{"compound": "FeNi", "space_group": "C2", "system": "substitutional Co on the Fe site (Co_Fe) (site 2 of 3), 5.56% Co-doped", "method": "DFT (r2SCAN)", "density of states within about 0.4 eV of the Fermi energy [states/eV per atom]": 0.679, "spin polarisation in the vicinity of the Fermi level [%]": -58.44, "net magnetic moment of the simulation cell (spin only) [μ_B]": 63.08, "maximum spin magnetic moment on a single atom [μ_B]": 3.017}
{"compound": "RuCoNi2Ge4", "space_group": "Pm", "method": "DFT (PBEsol)", "density of states within about 0.4 eV of the Fermi energy [states/eV per atom]": 0.428}
{"compound": "In3Sb", "space_group": "Pmm2", "method": "DFT (r2SCAN)", "density of states within about 0.4 eV of the Fermi energy [states/eV per atom]": 0.396}
{"compound": "RuTiCaSrO6", "space_group": "Pmmm", "method": "DFT (PBEsol)", "density of states within about 0.4 eV of the Fermi energy [states/eV per atom]": 0.343, "spin polarisation in the vicinity of the Fermi level [%]": -1.44, "maximum spin magnetic moment on a single atom [μ_B]": 0.069}
{"compound": "ordered Sn0.25Si0.75C", "space_group": "Cm", "method": "DFT (r2SCAN)", "density of states within about 0.4 eV of the Fermi energy [states/eV per atom]": 0.223}
{"compound": "Zr8C3N5", "space_group": "Cm", "system": "substitutional O on the N site (O_N) (site 2 of 5), 20% O-doped", "method": "DFT (r2SCAN)", "density of states within about 0.4 eV of the Fermi energy [states/eV per atom]": 0.260}
{"compound": "FeTiB2", "space_group": "Pmn2_1", "system": "neutral Fe antisite on the Ti site (Fe_Ti), 32 atoms/cell", "method": "DFT (PBE)", "remark": "not the ground state", "density of states within about 0.4 eV of the Fermi energy [states/eV per atom]": 0.570, "spin polarisation in the vicinity of the Fermi level [%]": -7.18, "net magnetic moment of the simulation cell (spin only) [μ_B]": 13.02, "maximum spin magnetic moment on a single atom [μ_B]": 1.839}
{"compound": "Mo2Ta2S5Te3", "space_group": "Cm", "system": "substitutional P on the S site (P_S) (site 3 of 5), 1 of 10 replaced", "method": "PBE+D3(BJ)", "density of states within about 0.4 eV of the Fermi energy [states/eV per atom]": 0.514}
{"compound": "Si2GeSn", "space_group": "P3m1", "system": "Bi substituting for Sn, 11.1% Bi", "method": "DFT (LDA)", "density of states within about 0.4 eV of the Fermi energy [states/eV per atom]": 0.136}
{"compound": "LaPd5", "space_group": "P6/mmm", "method": "DFT (PBEsol)", "density of states within about 0.4 eV of the Fermi energy [states/eV per atom]": 0.725}
{"compound": "Nb2TaN3", "space_group": "P-6m2", "system": "substitutional C on the N site (C_N) (next to 3 Nb and 3 Ta), 8.33% C-doped", "method": "DFT (r2SCAN)", "remark": "doubtful", "density of states within about 0.4 eV of the Fermi energy [states/eV per atom]": 0.186}
{"compound": "MoSiC2", "space_group": "P6_3mc", "system": "neutral Mo vacancy (V_Mo), 32 atoms/cell", "method": "DFT (PBEsol)", "density of states within about 0.4 eV of the Fermi energy [states/eV per atom]": 0.372}